Simulation summary

Q: What does GGA-PBEsol give for a neutral Ir vacancy in WTiIr2O8 in Immm (24-atom cell)?
A: The density of states within about 0.4 eV of the Fermi energy is 0.367 states/eV per atom.

Q: What does GGA-PBEsol give for Al_Ge in a sheet of Sb2Ge3O9 (1-in-6 replacement)?
A: The electron affinity (EA) is 6.1 eV.